First-principles data

| Crystal | Space group | System | Theory | Remark | Result | experiment |
|---|---|---|---|---|---|---|
| monoclinic Rb2PbBr4 | C2/m | - | PBEsol | - | formation energy from the elements -1.5 eV per atom | - |
| TiMo2TaSi4 | Pmm2 | +2.4% biaxial strain in the (100) plane | PBEsol | doubtful | strain energy per atom 13.96 meV per atom | - |
| tetragonal NaAlSiO4 | I-4 | - | PBEsol | - | Hill shear modulus 33.55 GPa; isotropic Young's modulus in the Voigt–Reuss–Hill (VRH) scheme 84.18 GPa; c11 107.3 GPa; c12 21.53 GPa; c13 42.57 GPa | NaAlSiO4 (nepheline, P63): shear modulus 28.2 GPa (natural mineral, Southeast Tuva), Young's modulus 70.1 GPa (natural mineral, Southeast Tuva) |
| monoclinic Cu4PbSiS4Se2 | Cm | ε_biax = -2.4% in the (001) plane | HISS | doubtful | calculated E_g^dir 0.308 eV | - |
| tetragonal In3Sb2As | I4/mmm | - | HSE06 | - | calculated E_g 0.0 eV | - |
| rhombohedral Y3O2 | R-3m | - | r2SCAN | doubtful: the average over energy may be far from the value at the Fermi level itself, and can even change the other way | electronic DOS in a window of about ±0.2 eV centered on the Fermi energy 0.717 states/eV per atom | - |
| trigonal Cd4TaNbO9 | P3c1 | - | PBEsol | - | hole conductivity effective mass (directional harmonic mean) 1.878 m_0 | - |
| cubic Cs2RbBiF6 | Fm-3m | - | BLYP | - | formation energy from the elements -2.9 eV per atom | - |
| monoclinic MgBePbSiAs4 | C2 | - | r2SCAN | - | hole conductivity effective mass (directional harmonic mean) 0.377 m_0 | - |
| orthorhombic SrCa2MoN4 | Pmn21 | - | PBEsol | doubtful: the pseudopotential, basis or grid may have caused an error | reflectivity at 589 nm 20.77 %; n at 589 nm 2.675; n at 193 nm 1.816; Im(ñ) at 193 nm 1.740 | - |
| monoclinic C10H18 | P21/c | under 1.5 GPa | r²SCAN+D3(BJ) | - | hole conductivity effective mass (directional harmonic mean) 1.961 m_0 | - |
| rhombohedral zinc metastannate | R32 | - | PBEsol | - | lowest zone-centre optic mode frequency (negative when imaginary) 99.13 cm⁻¹ | - |
| Hg6S5Te | C2 | - | Stillinger-Weber (force field) | - | volume per atom 26 Å^3/atom | - |
| Zr3TaC2N2 | R-3m | +2% biaxial strain in the (0001) plane | mTASK | - | electronic DOS in a window of about ±0.2 eV centered on the Fermi energy 0.268 states/eV per atom | - |
| trigonal RhPt4Ag3 | P3m1 | - | PBEsol | doubtful | net magnetization 0.1 μ_B/atom | - |
| orthorhombic ZrSe5 | Cmcm | - | rev-vdW-DF2 | - | formation energy from the elements -0.7 eV per atom | - |
| trigonal ZrSn2Se6 | P-31c | - | rev-vdW-DF2 | - | electronic DOS in a window of about ±0.4 eV centered on the Fermi energy 0.383 states/eV per atom | - |
| hexagonal LaAuGa | P63/mmc | - | PBEsol | - | mass per unit volume 9.864 g/cm^3; average nearest-neighbor distance ⟨d_NN⟩ 2.849 Å; unit-cell parameter a 4.591 Å; c-axis length 7.480 Å; average nearest-neighbor distance at the 3-coordinate Ga site 2.651 Å | - |
| tetragonal Sc4CoRu3C8 | I-42m | under 6 GPa | HSE06 | - | calculated E_g 0.0 eV | - |
| SrPtPb | P-6m2 | - | MACE-MPA-0 (machine-learned potential) | - | θ_D from the mean sound velocity 139.1 K | - |
| tetragonal Nb2MoGe2 | P4/mbm | - | HSEsol | - | electronic DOS in a window of about ±0.2 eV centered on the Fermi energy 0.451 states/eV per atom; Hill shear modulus 118.5 GPa; isotropic Young's modulus in the Voigt–Reuss–Hill (VRH) scheme 301.3 GPa; c11 371.7 GPa; c12 162.2 GPa; c13 152.9 GPa | - |
| tetragonal Na3TaSe4 | I-42m | - | WC | - | calculated E_g 2.2 eV | - |
| orthorhombic VPtGa | Cmcm | uniaxial [010] strain of -3% | PBEsol | - | maximum first-shell bond length around platinum 2.832 Å; average transverse strain 1.034 % | - |
| rhombohedral TlGaF6 | R-3 | ε_biax = +3% in the (0001) plane | G0W0+BSE | - | binding energy of the first direct exciton 1.065 eV; energy of the first bright exciton 5.943 eV; 589 nm refractive index with excitonic contributions included 1.548 | - |